PBE+D3(BJ) run on GaSbCl in P-3m1, no. 164 finished: cell volume per atom = 24.5 Å3/atom
PBEsol run on ordered Zr0.25Ti0.75N in C2/m, no. 12 finished: calculated Eg = 0.00 eV
PBEsol run on ordered Ge0.5Si2.5N4 in Pm, no. 6, -3% isotropic strain within the (010) plane finished: average electron effective mass = 0.50 m_e
PBEsol run on HfTiV2O8 in P2 finished: total magnetic moment per atom = 0.17 Bohr magnetons per atom
PBE run on gamma-HMnO2 in P21/c, +0.75% shear strain between [100] and [010] finished: maximum site-projected spin moment = 3.803 μ_B
PBEsol run on AgAu2N in P4/mmm, no. 123, -0.5% isotropic strain within the (001) plane finished: cell volume per atom = 18.8 Å3/atom
r2SCAN run on MgHg3S2Te2 in P3m1, no. 156 finished: formation energy per atom = -0.49 eV/atom
PBEsol run on FePt2Pd in P4/mmm, no. 123 (remark: not the ground state) finished: longitudinal wave speed cL in a polycrystal = 4.684 km/s, S-wave velocity of the polycrystalline material = 2.335 km/s, Debye temperature from elastic constants = 322.0 K